At the r²SCAN level, an O atom (bonded to 2 Ga at 1.84 to 1.89 Å) in amorphous GaZnO_x (Ga/Zn = 2/1) (no defects, quench #2) (remark: such values missed their lab check; a learned potential made the glass) shows a quadrupole coupling C_Q of ¹⁷O of 4.55 MHz and a field-gradient asymmetry η of 0.50. According to HSE06 on r²SCAN geometries, an O atom (bonded to 1 In, 1 Ga and 1 Zn; 2.75 Å from the defect) at an O vacancy holding two H (charge 0; as two H on metals; the missing O was bonded to 3 In and 1 Zn; nearest metals Zn at 1.9 Å, In at 2.2 Å, In at 2.2 Å, In at 2.3 Å and Zn at 3.0 Å) in a-InGaZnO4 (remark: such values missed their lab check; a learned potential made the glass; the sign means little, as η is near 1) has a quadrupole coupling C_Q of ¹⁷O of 4.02 MHz. At the LAK on r²SCAN geometries level, an O atom (bonded to 3 In and 1 Zn; 3.12 Å from the defect) at an O vacancy (charge 0; the missing O was bonded to 3 In; nearest metals In at 1.9 Å, In at 2.5 Å, In at 2.5 Å, In at 3.1 Å and In at 3.3 Å) in amorphous InZnO_x (In/Zn = 5/1) (remark: such values missed their lab check; a learned potential made the glass; it may ionize in a larger cell) shows a quadrupole coupling C_Q of ¹⁷O of 1.16 MHz. According to LAK on r²SCAN geometries, an O atom (bonded to 2 In and 2 Zn; 3.42 Å from the defect) at interstitial H (charge -1; as a hydroxyl; nearest metals Zn at 2.5 Å, Ga at 2.8 Å, In at 2.8 Å, In at 3.0 Å and In at 3.0 Å) in amorphous In-Ga-Zn oxide (In:Ga:Zn = 2:1:1) (remark: such values missed their lab check; a learned potential made the glass; it may ionize in a larger cell; metals trap two of the electrons, and in HSE06 such forms are almost never as stable as charge +1) has a quadrupole coupling C_Q of ¹⁷O of -1.37 MHz. According to LAK on r²SCAN geometries, an O atom (bonded to 2 In, 1 Ga and 1 Zn; 2.83 Å from the defect) at interstitial H (charge -1; as H on metal; nearest metals Zn at 1.6 Å, In at 2.0 Å, Zn at 3.0 Å, Ga at 3.1 Å and Zn at 3.2 Å) in amorphous In-Ga-Zn oxide (In:Ga:Zn = 5:1:6) (remark: such values missed their lab check; a learned potential made the glass; usually not the lowest form at this charge) has a quadrupole coupling C_Q of ¹⁷O of -2.78 MHz. According to r²SCAN, an O atom (bonded to 3 In and 1 Zn; 3.23 Å from the defect) at interstitial H (charge -1; as H on metal; nearest metals Zn at 1.7 Å, In at 1.9 Å, In at 2.8 Å, Zn at 3.0 Å and Zn at 3.2 Å) in In-Ga-Zn oxide (amorphous, 3:1:2 metal atomic ratio) (remark: such values missed their lab check; a learned potential made the glass; usually not the lowest form at this charge; includes a lasting rearrangement of the glass) has a quadrupole coupling C_Q of ¹⁷O of 1.33 MHz and a field-gradient asymmetry η of 0.76. According to LAK on r²SCAN geometries, an O atom (bonded to 1 Ga and 3 Zn; to 1 Ga and 2 Zn without the defect; 2.70 Å from the defect) at an O vacancy holding one H (charge +1; as H on metal; the missing O was bonded to 1 In, 1 Ga and 1 Zn; nearest metals Zn at 1.7 Å, Ga at 2.0 Å, In at 2.6 Å, Ga at 3.1 Å and Ga at 3.2 Å) in In-Ga-Zn oxide (amorphous, 1:3:2 metal atomic ratio) (remark: such values missed their lab check; a learned potential made the glass; the sign means little, as η is near 1) has a quadrupole coupling C_Q of ¹⁷O of 3.38 MHz. According to r²SCAN, an O atom (bonded to 3 In and 1 Ga at 1.88 to 2.42 Å) in In-Ga-Zn oxide (amorphous, 3:1:1 metal atomic ratio) (no defects, quench #1) (remark: such values missed their lab check; a learned potential made the glass) has a quadrupole coupling C_Q of ¹⁷O of 3.16 MHz and a field-gradient asymmetry η of 0.84. At the LAK on r²SCAN geometries level, an O atom (bonded to 3 In; 3.87 Å from the defect) at an O vacancy holding two H (charge 0; as two H on metals; the missing O was bonded to 4 In; nearest metals In at 2.1 Å, In at 2.2 Å, In at 2.7 Å, In at 3.0 Å and In at 3.5 Å) in amorphous InZnO_x (In/Zn = 2/1) (remark: such values missed their lab check; a learned potential made the glass; the structure isn't a minimum in HSE06) shows a quadrupole coupling C_Q of ¹⁷O of 2.34 MHz. At the r²SCAN level, an O atom (bonded to 2 In and 2 Zn; 3.07 Å from the defect) at interstitial H (charge -1; as a hydroxyl; nearest metals Zn at 2.6 Å, In at 2.7 Å, In at 2.8 Å, Zn at 2.9 Å and Zn at 2.9 Å) in amorphous In-Zn oxide (In:Zn = 1:3) (remark: such values missed their lab check; a learned potential made the glass; it may ionize in a larger cell; metals trap two of the electrons, and in HSE06 such forms are almost never as stable as charge +1; the sign means little, as η is near 1) shows a quadrupole coupling C_Q of ¹⁷O of 2.08 MHz and a field-gradient asymmetry η of 0.92. According to HSE06 on r²SCAN geometries, an O atom (of a hydroxyl; neighbours Zn at 2.01 Å (which has 4 O), In at 2.19 Å (6 O), Zn at 2.28 Å (5 O); H at 0.974 Å; 0.97 Å from the defect) at an O vacancy holding two H (charge +2; as one H on metal and a hydroxyl; the missing O was bonded to 2 Ga and 1 Zn; nearest metals Ga at 1.8 Å, Zn at 1.9 Å, Ga at 2.0 Å, Ga at 3.2 Å and Ga at 3.4 Å) in amorphous In-Ga-Zn oxide (In:Ga:Zn = 1:1:4) (remark: such values missed their lab check; a learned potential made the glass) has a quadrupole coupling C_Q of ¹⁷O of -5.74 MHz and a field-gradient asymmetry η of 0.75. According to r²SCAN, an O atom (bonded to 1 In and 2 Ga; to 1 In, 2 Ga and 1 Zn without the defect; 2.12 Å from the defect) at an O vacancy (charge +2; the missing O was bonded to 1 In and 2 Ga; nearest metals In at 2.1 Å, Ga at 2.3 Å, Ga at 2.5 Å, Ga at 2.6 Å and Ga at 3.5 Å) in In-Ga-Zn oxide (amorphous, 2:3:1 metal atomic ratio) (remark: such values missed their lab check; a learned potential made the glass) has a quadrupole coupling C_Q of ¹⁷O of 3.86 MHz and a field-gradient asymmetry η of 0.86. According to r²SCAN, an O atom (bonded to 1 In and 3 Zn; 3.02 Å from the defect) at interstitial H (charge -1; as a hydroxyl; nearest metals Zn at 2.5 Å, Zn at 2.5 Å, Zn at 2.6 Å, In at 2.6 Å and In at 2.6 Å) in amorphous InZnO_x (In/Zn = 1/1) (remark: such values missed their lab check; a learned potential made the glass; metals trap two of the electrons, and in HSE06 such forms are almost never as stable as charge +1) has a quadrupole coupling C_Q of ¹⁷O of -1.68 MHz and a field-gradient asymmetry η of 0.59. According to r²SCAN, an O atom (bonded to 2 In, 1 Ga and 1 Zn at 1.88 to 2.36 Å) in In-Ga-Zn oxide (amorphous, 2:2:1 metal atomic ratio) (no defects, quench #2) (remark: such values missed their lab check; a learned potential made the glass) has a quadrupole coupling C_Q of ¹⁷O of -2.53 MHz and a field-gradient asymmetry η of 0.87. According to HSE06 on r²SCAN geometries, an O atom (bonded to 1 Ga and 3 Zn at 1.82 to 2.25 Å) in In-Ga-Zn oxide (amorphous, 1:3:6 metal atomic ratio) (no defects, quench #2) (remark: such values missed their lab check; a learned potential made the glass) has a quadrupole coupling C_Q of ¹⁷O of 3.87 MHz. According to r²SCAN, an O atom (bonded to 3 In and 1 Zn; 2.51 Å from the defect) at interstitial H (charge -1; as a hydroxyl; nearest metals In at 2.4 Å, In at 2.6 Å, In at 2.6 Å, Ga at 2.7 Å and In at 3.0 Å) in In-Ga-Zn oxide (amorphous, 5:1:3 metal atomic ratio) (remark: such values missed their lab check; a learned potential made the glass; the structure isn't a minimum in HSE06; it may ionize in a larger cell; metals trap two of the electrons, and in HSE06 such forms are almost never as stable as charge +1) has a quadrupole coupling C_Q of ¹⁷O of 3.12 MHz and a field-gradient asymmetry η of 0.87. At the r²SCAN level, an O atom (bonded to 2 In and 1 Ga; 3.19 Å from the defect) at an O vacancy holding two H (charge +2; as one H on metal and a hydroxyl; the missing O was bonded to 2 In, 1 Ga and 1 Zn; nearest metals In at 1.6 Å, Ga at 2.4 Å, In at 2.5 Å, Zn at 2.8 Å and In at 3.7 Å) in In-Ga-Zn oxide (amorphous, 4:1:1 metal atomic ratio) (remark: such values missed their lab check; a learned potential made the glass) shows a quadrupole coupling C_Q of ¹⁷O of 5.03 MHz and a field-gradient asymmetry η of 0.58.